Task: estimate the HSE06 on r2SCAN geometries result for an O atom (bonded to 1 In and 2 Ga; 2.78 Å from the defect) at an O vacancy (charge 0; the missing O was bonded to 1 In, 2 Ga and 1 Zn; nearest metals Ga at 1.7 Å, Zn at 1.8 Å, In at 2.4 Å, Ga at 2.5 Å and Ga at 3.4 Å) in amorphous InGaZnO4 with a low mass density of 5.53 g cm⁻³ (remark: such values missed their lab check; a learned potential made the glass).
Answer: quadrupole coupling C_Q of ¹⁷O 6.07 MHz